According to r²SCAN, Mg2ZnNi3O6 (space group C2/m) has an enthalpy of formation of -1.83 eV per atom. At the r²SCAN level, SmPtH5 (space group Pmc21) shows an enthalpy of formation of -0.47 eV per atom. According to r²SCAN+U, NaMgScF6 (space group R3) has an enthalpy of formation of -3.84 eV per atom. According to r²SCAN+rVV10, HgAl2Te4 (space group I-42m) has an enthalpy of formation of -0.44 eV per atom. At the r²SCAN level, MnZrO3 (space group R3c) shows an enthalpy of formation of -2.96 eV per atom. At the r²SCAN level, CuTaO3 (space group R-3c) shows an enthalpy of formation of -2.23 eV per atom. At the r²SCAN+rVV10 level, RaZrS3 (space group Pm-3m) shows an enthalpy of formation of -2.13 eV per atom. At the GGA-PBE level, tungsten diselenide (WSe2) (space group P31m) shows an enthalpy of formation of -0.41 eV per atom. Experiment gives WSe2 (P63/mmc) a formation enthalpy of -185.3 kJ/mol, or -0.6402 eV/atom (298 K).